Computed values

r2SCAN+rVV10 predicts that triclinic LaZnSiSb (space group P1, triclinic) has a density ρ of 5.63 g/cm3, an energy relative to competing phases of 96 meV per atom, an atomization energy per atom of 4.06 eV per atom and an electronic density of states at the Fermi level N(EF) of 0.12 per eV per atom. r2SCAN+rVV10 predicts that triclinic Cs8MnGa7O16(OH)4 (space group P1, triclinic) has a density ρ of 4.77 g/cm3, an energy relative to competing phases of 34 meV per atom and an atomization energy per atom of 4.27 eV per atom. r2SCAN+rVV10 gives triclinic GeSbBr8 (space group P-1, triclinic) a calculated smallest direct gap of 0.84 eV. r2SCAN predicts that tetragonal PbCu2O4 (space group I41/a, tetragonal) has a V/N of 10.9 Å3/atom. PBEsol predicts that orthorhombic Cu5Ga3 (space group Pmm2, orthorhombic) has a V/N of 12.6 Å3/atom. r2SCAN predicts that tetragonal NbOsIr (space group I41/amd, tetragonal) has a net magnetization of 0.00 Bohr magnetons per atom. SCAN predicts that cubic antiperovskite La3AlN has a net magnetization of 0.00 Bohr magnetons per atom. r2SCAN+rVV10 gives orthorhombic YScTe3 (space group Cmcm, orthorhombic) a net magnetization of 0.00 Bohr magnetons per atom.